According to SevenNet-l3i5 (machine-learned potential), the point defect Seᵢ (q = 0) in monoclinic ordered Hg₀.₄Zn₀.₆Se (space group Cm, monoclinic) (pure-element reservoirs, 30-atom supercell) has an E_f of 1.38 eV.

According to DFT-LDA, a neutral S vacancy (site 1 of 3) in Pb3SnS4 (space group Pmn21) (32-atom cell, from the pure elements) (remark: doubtful: it includes the strain energy of another functional's geometry) has an E_f of 2.76 eV.

According to hybrid DFT (HSE06), the point defect V_Ti (q = 0) (site 1 of 3) in monoclinic TaTi₅O₁₂ (space group C2/m, monoclinic) (pure-element reservoirs, 36-atom supercell) (remark: doubtful: it includes the strain energy of another functional's geometry) has an E_f of 10.98 eV.

At the hybrid DFT (HSE06) level, a neutral Li vacancy in LiYW2O8 (space group P2/c) (48-atom cell, from the pure elements) (remark: doubtful: it includes the strain energy of another functional's geometry) shows an E_f of 6.26 eV.